First-principles data

Calculations on the (0 0 1) surface of BeLiAs (P4/nmm) (film thickness 6.1 Å) with vdW-DF-C09 yield an ionization potential of 3.18 eV.
With DFT-LDA, we obtain for the (112̄0) surface of BeGePAs (R3m) (film thickness 3.8 Å) an ionization potential of 5.64 eV.
Calculations on the (001) surface of Sb2O3 (Pccn) (10.8 Å film) with HSE06 hybrid DFT yield an ionization potential of 6.02 eV.
Calculations on a nanosheet of hafnium nitride iodide (R3̄m) (2-layer slab) with PBE+D3(BJ) yield an ionization potential of 4.96 eV.